Computed values

Calculations on hexagonal LaRhAl (#189) with r²SCAN yield a mean Bader basin volume (La) of 21.3 Å³, a mean Bader basin volume (Rh) of 27.8 Å³ and a mean Bader basin volume (Al) of 13.7 Å³. With r2SCAN+rVV10, we obtain for trigonal FrKNaBi (#164) a mean Bader basin volume (Fr) of 50.3 Å³, a mean Bader basin volume (K) of 26.7 Å³, a mean Bader basin volume (Na) of 14.8 Å³ and a mean Bader basin volume (Bi) of 81.5 Å³.